Calculations on BaSrZnP2 [Cmc21] with r2SCAN yield a hole mass (harmonic mean over directions) of 0.377 m_e.
With LDA, we obtain for a 2D sheet of TiCr3Te8 [R-3m] (2L) a density of states within about 0.2 eV of the Fermi level of 0.494 states/eV per atom, a spin polarisation near the Fermi level of 48.46 % and a largest spin moment on one atom of 2.665 μB.
Calculations on NaHS [Pmc21] with r2SCAN yield a median energy of the optical transitions of 8.244 eV.
With r2SCAN+D3(BJ), we obtain for AlSe [P6_3mc] a volume of 24.9 Å³ per atom.
Calculations on the (110) face of γ-CuI [F-43m] (slab thickness = 12.6 Å) with HSE06 yield an ionization energy of 5.60 eV. Experimentally, CuI (F-43m) has an ionisation energy of 6 eV (photoemission threshold).
Calculations on the (001) surface of AgNO3 [P21212] (20.4 Å film) with HSE06 yield a mean distance to the nearest neighbour of 1.479 Å, a distance between the film's outermost nuclei of 19.55 Å and a shortest distance between two atoms of 1.235 Å.
With rSCAN, we obtain for RbKOsO2F4 [Cm] (remark: doubtful: it includes the strain energy of another functional's geometry) an energy of mixing from K2OsO2F4 and Rb2OsO2F4 in the C2/m structure of 4.183 meV/atom.
Calculations on the (100) face of Y5Bi4Se [I4/m] (slab thickness = 19.4 Å) with HISS (remark: doubtful: it includes the strain energy of another functional's geometry) yield a surface energy of 0.77 J/m².
With HSE06, we obtain for thallium replacing aluminum in Fe2Al3Si [Fd-3m] (on 1 of 12 sublattice sites) a substitution energy of 2.31 eV.
With optPBE-vdW, we obtain for a neutral missing arsenic atom (next to 3 Au and 6 Ca) in CaAuAs [P31m] (27-atom simulation cell) a calculated gap between filled and empty levels of 0.000 eV.
Calculations on BaSrRhH5 [Imm2] with PET-OMat-S (machine-learned potential) yield a volume of 15.3 Å³ per atom.
With PET-MAD-S 1.6 (machine-learned potential), we obtain for Y substituting for Lu in Sr2LuBiO6 [P21/c] (1 in 4) a substitution energy of 0.10 eV.
Calculations on the (10-11) face of Li4BaAs2 [R-3m] (slab thickness = 11.4 Å) with HSE06 yield an ionization energy of 3.38 eV.
With HSE06, we obtain for Se substituting for O (next to 1 Nb and 2 Ru) in RuNbO4 [P-421m] (1 in 16) (remark: doubtful: the cell isn't fully relaxed) a density of states within about 0.4 eV of the Fermi level of 0.064 states/eV per atom.
Calculations on Ga3SiCP3 [Pm] with RPA@r2SCAN yield a formation energy of -0.22 eV per atom.
With HSE06, we obtain for the (10-10) face of WMoC [P-3m1] (slab thickness = 5.3 Å) a density of states within about 0.2 eV of the Fermi level of 0.557 states/eV per atom.
Calculations on the (100) surface of MgAg2Cu [I4/mmm] (8.0 Å film) with HSE03 (remark: doubtful: it includes the strain energy of another functional's geometry) yield a surface energy of 0.98 J/m².
Calculations on a neutral Si interstitial in Mg2LaSi2 [P4/mmm] (40-atom cell, from the pure elements) with optB88-vdW (remark: doubtful: it includes the strain energy of another functional's geometry) yield a formation energy of 2.74 eV.
Calculations on antimony replacing selenium (next to 1 Si and 1 Sn) in SnGe2SiSe8 [P2] (on 1 of 16 sublattice sites) with PBEsol (remark: doubtful: the moment doesn't fit the electron count, so bands are partly filled on this k-mesh) yield a calculated widest gap near the Fermi level of 0.208 eV and a calculated gap between filled and empty levels of 0.000 eV.
Calculations on antimony replacing manganese in MnNi3S4 [P-43m] (on 1 of 4 sublattice sites) with PET-OMat-S (machine-learned potential) yield a substitution energy of 4.50 eV.
Calculations on Pb substituting for In in Pd7In [Fm-3m] (1 in 4) with PBEsol yield a density of states within about 0.4 eV of the Fermi level of 1.178 states/eV per atom.
Calculations on TiTaW2 [F-43m] with HISS yield a density of states within about 0.4 eV of the Fermi level of 0.821 states/eV per atom.
With r2SCAN, we obtain for the (100) face of Au4In2SnSb [I4/mmm] (slab thickness = 14.0 Å) (remark: doubtful) a density of states within about 0.2 eV of the Fermi level of 0.465 states/eV per atom.
With r2SCAN, we obtain for the (110) face of Rb2TcBr2I4 [C2/m] (slab thickness = 12.3 Å) a mean distance to the nearest neighbour of 2.839 Å, a distance between the film's outermost nuclei of 9.764 Å and a shortest distance between two atoms of 2.485 Å.
Calculations on the (010) face of NaHClBr [Cm] (slab thickness = 8.8 Å) with PBEsol yield an electron affinity of 2.15 eV.
Calculations on the (100) face of Al5P2AsSb2 [Imm2] (slab thickness = 8.2 Å) with MS2 (remark: doubtful: it includes the strain energy of another functional's geometry) yield a surface energy of 0.78 J/m².
Calculations on the (110) face of CrPt5 [P4/mmm] (slab thickness = 3.8 Å) with PET-OMat-S (machine-learned potential) yield a surface energy of 2.02 J/m².
Calculations on In6AlP7 [R3m] with GFN1-xTB (tight binding) yield an elastic constant C44 of 23.58 GPa, a Poisson's ratio (Hill average) of 0.330 and a Vickers hardness (empirical estimate) of 3.919 GPa.
With r2SCAN, we obtain for cadmium replacing indium in YCo2In [Pmma] (on 1 of 8 sublattice sites) a density of states within about 0.4 eV of the Fermi level of 0.671 states/eV per atom, a spin polarisation near the Fermi level of -32.25 %, a net spin moment of the cell of 26.22 μB and a largest spin moment on one atom of 1.905 μB.
Calculations on MgTe [R3m] with r2SCAN yield a lattice constant a of 4.576 Å and a lattice constant c of 33.56 Å.
Calculations on a neutral palladium antisite on the indium site (site 2 of 2) in Pt12PdIn3 [P4/mmm] (32-atom simulation cell) with mBEEF yield a density of states within about 0.4 eV of the Fermi level of 0.895 states/eV per atom.
Calculations on molybdenum replacing vanadium in V2W [Fd-3m] (on 1 of 16 sublattice sites) with SCAN+rVV10 yield a density of states within about 0.4 eV of the Fermi level of 0.717 states/eV per atom.